Calculated properties

r2SCAN run on Mg on ZnSe(110) finished: areal energy density of the interface = -1.07 J/m2
r2SCAN run on W2B/SiGe(110) interface finished: areal energy density of the interface = 1.81 J/m2